PaH₂ (space group No. 166) by r2SCAN → magnetic moment per atom 0.38 Bohr magnetons per atom
Ce₄MgCo₆Ge₆ (space group No. 229) by r2SCAN (remark: the magnetic order is undecided) → magnetic moment per atom 0.12 Bohr magnetons per atom
CaPtBi (space group No. 216) by PBEsol → magnetic moment per atom 0.00 Bohr magnetons per atom
LuAlF6 (space group Fm-3m) by PBE0 → magnetic moment per atom 0.00 Bohr magnetons per atom
SiAsH (space group No. 156) by r2SCAN → magnetic moment per atom 0.00 Bohr magnetons per atom
SrCu3Zn2 (space group P6/mmm) by r2SCAN → magnetic moment per atom 0.00 Bohr magnetons per atom
Tl₂FeGaSe₄ (space group No. 121) by r2SCAN+rVV10 → magnetic moment per atom 0.00 Bohr magnetons per atom
Sn₄As₃I (space group No. 221) by r2SCAN+rVV10 → magnetic moment per atom 0.00 Bohr magnetons per atom
Rb₃MoN₃ (space group No. 63) by r2SCAN → magnetic moment per atom 0.00 Bohr magnetons per atom
CaPtN (space group No. 123) by PBEsol → magnetic moment per atom 0.00 Bohr magnetons per atom
NiMnIn2O6 (space group P21/c) by r2SCAN+U → magnetic moment per atom 0.50 Bohr magnetons per atom
Y₃In₃SnTe₇ (space group No. 146) by r2SCAN → magnetic moment per atom 0.00 Bohr magnetons per atom
Ba₂AgTeO₆ (space group No. 87) by r2SCAN → magnetic moment per atom 0.00 Bohr magnetons per atom
NaPF6 (space group P42/mcm) by r2SCAN → magnetic moment per atom 0.00 Bohr magnetons per atom
NaI₃O₈ (space group No. 113) by r2SCAN → magnetic moment per atom 0.00 Bohr magnetons per atom
LiCoTiO₄ (space group No. 74) by r2SCAN+rVV10 → magnetic moment per atom 0.00 Bohr magnetons per atom
Mg3Ga2O6 (space group C2/m) by HSE06 → magnetic moment per atom 0.00 Bohr magnetons per atom
ZrNiAl (space group No. 189) by r2SCAN+rVV10 → magnetic moment per atom 0.00 Bohr magnetons per atom
MgCdSn₂P₄ (space group No. 7) by r2SCAN → magnetic moment per atom 0.00 Bohr magnetons per atom
KTh2Nb3O12 (space group C2/c) by r2SCAN → magnetic moment per atom 0.00 Bohr magnetons per atom
titanium diselenide (space group No. 194) by HSE06+D3 → magnetic moment per atom 0.00 Bohr magnetons per atom
BaGaSn (space group No. 186) by r2SCAN → magnetic moment per atom 0.00 Bohr magnetons per atom
CsLu₂F₇ (space group No. 65) by r2SCAN → magnetic moment per atom 0.00 Bohr magnetons per atom
RbPtTl₄Se₂ (space group No. 123) by PBEsol → magnetic moment per atom 0.00 Bohr magnetons per atom